Calculated properties

formula  symmetry  theory  bulk modulus B [GPa]
Ti6O7  Fm-3m  DFT (r2SCAN)  241